formula & functional & remark & result \\
\hline
gas-phase reaction SnBr4 + H2S → SnBr3(SH) + HBr & r2SCAN-D4//PBE0-D3(BJ) & not checked against measurements & molar enthalpy of reaction, Δ_rH_m, at 298 K 34.2 kJ/mol \\
e + IrOCl → O + IrCl+ + 2e (dissociative ionization, gas phase) & B2GP-PLYP-D3(BJ)//ωB97X-D3(BJ) & not checked against measurements & thermodynamic threshold energy at 0 K 14.69 eV \\